DFT results

At the HSE06 hybrid DFT level, the Ga-F pair (Ga<sub>Zr</sub>–F<sub>O</sub>) in monoclinic zirconia (charge -1, spin 1/2, on the O site with 3 Zr at a mean 2.09 Å, about C1 symmetry, nucleus: O with 1 Ga at 2.04 Å and 3 Zr at 2.13 to 2.25 Å, 2.04 Å from the atom with the most spin) (remark: this charge is never the stable one) shows a net p-electron spin within the atom's projector augmented-wave sphere of 0.017 electrons. At the HSE06 hybrid DFT level, the Si-La pair (Si<sub>Hf</sub>–La<sub>Hf</sub>) in ferroelectric orthorhombic hafnium oxide (charge 0, spin 1/2, about C1 symmetry, nucleus: O with 1 Si at 1.70 Å, 1 Hf at 2.23 Å and 1 La at 2.59 Å, 2.09 Å from the atom with the most spin) (remark: a lower, rearranged state exists; the electron may be partly the host's own) shows a net p-electron spin within the atom's projector augmented-wave sphere of 0.262 electrons. According to HSE06 hybrid DFT, the vacancy-Zr pair (V<sub>N</sub>–Zr<sub>Al</sub>) in AlN (aluminum nitride) (charge 0, spin 1, about Cs symmetry, nucleus: N with 4 Al at 1.90 to 1.94 Å and 1 Zr at 2.86 Å, 2.86 Å from the atom with the most spin) has a net p-electron spin within the atom's projector augmented-wave sphere of 0.026 electrons.